Computed values

## In2Al3PAs4 (Imm2), +3% biaxial strain in the (001) plane
WC results
theoretical band gap: 0.91 eV

## BaGe3S4 (Cmmm)
PET-OMat-S (machine-learned potential) results
shear modulus (Hill average): 31.48 GPa
Young's modulus (Hill average): 79.81 GPa
Poisson's ratio (Hill average): 0.268
longitudinal speed of sound in a polycrystal: 4.836 km/s
transverse speed of sound in a polycrystal: 2.724 km/s
elastic Debye temperature: 314.3 K